First-principles data

InTaO<sub>2</sub>S<sub>2</sub>(100) slab (Cmmm), 6.8 Å thick film
functional: PBE
ionization energy: 7.25 eV

CsLiBr<sub>2</sub>(100) slab (P4/nmm), 15.7 Å thick film
functional: PBE+D3
ionization energy: 6.01 eV

GaAl2PAs2 (P3m1), (11-20) surface, 4.0 Å film
functional: PBEsol
ionization energy: 5.62 eV

CsAlBr4 (Pnma), (001) surface, 10.3 Å film
functional: PBE
ionization energy: 6.96 eV